anisotropic Eliashberg theory in PBEsol run on GaPtSr2 (R3m, rhombohedral) finished: superconducting critical temperature Tc (anisotropic Migdal–Eliashberg) = 0.3 K
anisotropic Eliashberg theory in PBEsol run on Nb3Bi (Pm-3n) finished: superconducting critical temperature Tc (anisotropic Migdal–Eliashberg) = 0.4 K [observed: superconducting temperature = 3.05 K (β-W type, phase formed at 32 kbar and 900 °C)]
anisotropic Eliashberg theory in PBEsol run on ZrBeGe (P63/mmc) finished: superconducting critical temperature Tc (anisotropic Migdal–Eliashberg) = 0.0 K
anisotropic Eliashberg theory in PBEsol run on BeThSi (P63/mmc, hexagonal) finished: superconducting critical temperature Tc (anisotropic Migdal–Eliashberg) = 0.0 K